Crystal; Space group; Case; Theory; Remark; Result
Cs2Rb2HgSb2; R-3m; -; DFT (LDA); -; volume 46.4 Å³ per atom
Cd2Zr3O8; C2/m; +1.5% biaxial strain in (010), no Poisson relaxation; DFT (PBEsol); -; electron effective mass 0.47 electron masses
Ba2PdS; R-3m; -; DFT (PBEsol); without LO-TO splitting; highest zone-center phonon 173 cm⁻¹
InPS; C2/m; -; M08-SO; -; calculated smallest direct gap 4.111 eV